DFT results

According to MS-B86bl, In3GaSb4 (P4/mmm) has a formation energy of 0.03 eV atom⁻¹.
According to PBEsol, RaPbCl6 (R-3) has a formation energy of -1.38 eV atom⁻¹.
At the HSE06+D3(BJ) level, Mo2Se3Te (Cm) (remark: doubtful: it includes the strain energy of another functional's geometry) shows a formation energy of -0.50 eV atom⁻¹.
At the LDA level, CoAl2Si2 (C2/m) (remark: doubtful: it includes the strain energy of another functional's geometry) shows a formation energy of -0.36 eV atom⁻¹.
According to rMS-RPBEl, In2Li2SrP2 (R-3m) has a formation energy of -0.48 eV atom⁻¹.
At the PBEsol level, Ta3NbC5 (Cm) shows a formation energy of -0.14 eV atom⁻¹.
At the rev-vdW-DF2 level, Bi7PS12 (Pm) shows a formation energy of -0.43 eV atom⁻¹.
According to PBEsol, Pd6Ni2AgSn3 (C2/m) has a formation energy of -0.39 eV atom⁻¹.
At the N12 level, Ga4NbO8 (C2/m) (remark: doubtful: it includes the strain energy of another functional's geometry) shows a formation energy of -2.06 eV atom⁻¹.
At the rMS-RPBEl level, W5Ta (P4/mmm) shows a formation energy of -0.06 eV atom⁻¹.
At the RPA@r2SCAN level, SnAl2C (R-3m) shows a formation energy of -0.05 eV atom⁻¹.
According to LDA, CH2P4 (P1) (remark: doubtful: it includes the strain energy of another functional's geometry) has a formation energy of 0.29 eV atom⁻¹.